crystal; symmetry; system; method; result; expt.
Mg4O(SO4)3; P-43m; -; DFT (r2SCAN); calculated band gap 5.85 eV; -
CoCuLaSrO5; Pmm2; double counting: fixed, kelvin: 600; PBEsol+DMFT at 600 K with a fixed double counting, paramagnetic; "largest long-time local moment (z component, paramagnetic DMFT) 1.7 Bohr magnetons; maximum root-mean-square z component of the instantaneous local moment in DMFT 2.06 Bohr magnetons"; -
beta-dichromium nitride; P-31m; -; DFT (PBE); "density 6.68 g/cc; E_compound − E_competing phases -49 meV/atom; cohesive energy per atom 4.90 eV/atom; N(EF) 0.91 per eV per atom"; density = 6.51 g/cm³ (X-ray density), cohesive energy = 4.78 eV per atom (hexagonal, atomization enthalpy at 298 K, thermochemical cycle)
ordered BaHg0.5Cd0.5Te2; I-42m; -; hybrid DFT (HSE06); calculated band gap 1.46 eV; -
PdIn2I8; C2/m; -; hybrid DFT (HSE06); calculated band gap 1.83 eV; -
sinoite (disilicon dinitride oxide); -; -; hybrid DFT (HSE06); calculated band gap 6.61 eV; -
RuRbOF4; P21/m; -; r2SCAN+rVV10; "maximum on-site magnetic moment 1.21 Bohr magnetons; saturation magnetization 0.00 T; energy by which FM order is favored over the best competing order -277 meV per magnetic atom"; -
NiFe2TcO6; R32; -; r2SCAN+U; "density 5.86 g/cc; E_compound − E_competing phases 40 meV/atom"; -